{"formula": "AlB2-type Ni2Th", "xc": "DFT (r2SCAN)", "min. optical phonon freq. at Γ (imag. as negative) [cm-1]": 92.67}
{"formula": "WC-type MoN", "sg": "P-6m2", "xc": "DFT (r2SCAN)", "min. optical phonon freq. at Γ (imag. as negative) [cm-1]": 495.9}
{"formula": "rhombohedral Ag", "sg": "R-3m", "xc": "DFT-PBEsol", "min. optical phonon freq. at Γ (imag. as negative) [cm-1]": 59.97}
{"formula": "rhombohedral AlAs3In4Sb2", "sg": "R3m", "xc": "PET-OMAD-S (machine-learned potential)", "min. optical phonon freq. at Γ (imag. as negative) [cm-1]": 26.84}
{"formula": "rhombohedral graphite (C)", "sg": "R-3m", "xc": "vdW-DF-cx", "min. optical phonon freq. at Γ (imag. as negative) [cm-1]": 789.5}
{"formula": "orthorhombic Cl2Cu2Se", "sg": "Pmmm", "xc": "DFT (LDA)", "min. optical phonon freq. at Γ (imag. as negative) [cm-1]": 14.16}
{"formula": "rhombohedral HfP2Sr", "sg": "R-3m", "case": "under an applied pressure of 1 GPa", "xc": "revPBE", "min. optical phonon freq. at Γ (imag. as negative) [cm-1]": 99.02}
{"formula": "C11b AlCr2", "xc": "DFT-PBEsol", "min. optical phonon freq. at Γ (imag. as negative) [cm-1]": 213.3}
{"formula": "CuPt-ordered AlAs2Ga", "case": "under an applied pressure of 1 GPa", "xc": "DFT-PBE", "min. optical phonon freq. at Γ (imag. as negative) [cm-1]": 64.90}
{"formula": "SnSi2Ge3", "sg": "P3m1", "xc": "revPBE", "min. optical phonon freq. at Γ (imag. as negative) [cm-1]": 56.32}
{"formula": "tetragonal SSiZr", "sg": "P4/nmm", "case": "+0.8% [100] uniaxial strain", "xc": "DFT-PBE", "min. optical phonon freq. at Γ (imag. as negative) [cm-1]": 124.7}
{"formula": "trigonal AlBN2", "sg": "P3m1", "case": "biaxial ε∥ = -3.6%, (0001) plane", "xc": "DFT-PBE", "min. optical phonon freq. at Γ (imag. as negative) [cm-1]": 300.9, "mean high-frequency relative permittivity": 4.942}
{"formula": "PbSe", "case": "two-dimensional (2D) nanosheet, in-plane uniaxial ε = -0.5%, ⊥ shortest lattice translation", "xc": "GFN1-xTB (tight binding)", "min. optical phonon freq. at Γ (imag. as negative) [cm-1]": 42.62}
{"formula": "orthorhombic Te2Th", "sg": "Pnma", "xc": "DFT (r2SCAN)", "min. optical phonon freq. at Γ (imag. as negative) [cm-1]": 32.78}
{"formula": "A-type La2O3", "case": "under an applied pressure of 3 GPa", "xc": "DFT-PBEsol", "min. optical phonon freq. at Γ (imag. as negative) [cm-1]": 108.3, "mean high-frequency relative permittivity": 4.915, "experimental value": "La2O3 (P-3m1) at ambient pressure: electronic permittivity 4 (refractive index squared)"}
{"formula": "cubic AgCs2F6Pd", "sg": "Fm-3m", "xc": "PET-MAD-S 1.6 (machine-learned potential)", "min. optical phonon freq. at Γ (imag. as negative) [cm-1]": -59.88}
{"formula": "hexagonal CuRh", "sg": "P-6m2", "xc": "DFT-PBEsol", "min. optical phonon freq. at Γ (imag. as negative) [cm-1]": 113.4}
{"formula": "hexagonal CuRb5Se3", "sg": "P-62m", "case": "biaxial ε∥ = +1%, (11-20) plane", "xc": "DFT (r2SCAN)", "min. optical phonon freq. at Γ (imag. as negative) [cm-1]": 17.89}
{"formula": "orthorhombic Ag2Ga2Se3Te", "sg": "Fmm2", "xc": "MACE-MPA-0 (machine-learned potential)", "min. optical phonon freq. at Γ (imag. as negative) [cm-1]": 38.60}
{"formula": "tetragonal GeSi3", "sg": "P-4m2", "xc": "DFT-PBE", "min. optical phonon freq. at Γ (imag. as negative) [cm-1]": 124.3}
{"formula": "2H-SnS2", "sg": "P-3m1", "xc": "PBE+D3(BJ)", "min. optical phonon freq. at Γ (imag. as negative) [cm-1]": 199.6, "mean high-frequency relative permittivity": 8.060, "direction-averaged n(0)": 2.839, "experimental value": "electronic permittivity 7.6 (in the basal plane, infrared reflectivity), refractive index 2.85 (at 589 nm, middle principal value)"}
{"formula": "tetragonal Al2Ru", "sg": "I4/mmm", "case": "under an applied pressure of 20 GPa", "xc": "DFT-PBE", "min. optical phonon freq. at Γ (imag. as negative) [cm-1]": 299.6}
{"formula": "rammelsbergite (As2Ni)", "sg": "Pnnm", "xc": "DFT-PBEsol", "min. optical phonon freq. at Γ (imag. as negative) [cm-1]": 117.1}
{"formula": "Pb2SSe", "sg": "R-3m", "xc": "DFT-PBE", "min. optical phonon freq. at Γ (imag. as negative) [cm-1]": 42.14}
{"formula": "tetragonal CuO2Sn", "sg": "P4mm", "xc": "PBE+D3(BJ)", "remark": "doubtful: it relaxed to a cell whose proportions differ from the given one's by over 8%", "min. optical phonon freq. at Γ (imag. as negative) [cm-1]": 148.2}
{"formula": "orthorhombic CuPt3", "sg": "Pmmm", "case": "under an applied pressure of 5 GPa", "xc": "MEAM (force field)", "min. optical phonon freq. at Γ (imag. as negative) [cm-1]": 91.58}
{"formula": "tetragonal BaHfO6PbZr", "sg": "I-4", "xc": "MACE-MPA-0+D3(BJ) (machine-learned potential)", "min. optical phonon freq. at Γ (imag. as negative) [cm-1]": -59.92}
{"formula": "trigonal MgPb2S2Se", "sg": "P-3m1", "case": "biaxial ε∥ = +1%, (0001) plane", "xc": "SevenNet-l3i5 (machine-learned potential)", "min. optical phonon freq. at Γ (imag. as negative) [cm-1]": 39.56}
{"formula": "monoclinic AsSSe2Tl3", "sg": "Cm", "case": "+0.8% [001] uniaxial strain", "xc": "DFT-PBE", "min. optical phonon freq. at Γ (imag. as negative) [cm-1]": 23.59}
{"formula": "Hg5Se4Te", "sg": "I-4m2", "case": "-2% uniaxial strain along [001]", "xc": "Stillinger-Weber (force field)", "min. optical phonon freq. at Γ (imag. as negative) [cm-1]": 33.27}
{"formula": "antiperovskite Cr3GaN", "case": "biaxial ε∥ = -3.6%, (001) plane", "xc": "DFT (r2SCAN)", "min. optical phonon freq. at Γ (imag. as negative) [cm-1]": -91.39}
{"formula": "alpha-Hf", "xc": "DFT-PBE", "min. optical phonon freq. at Γ (imag. as negative) [cm-1]": 78.25}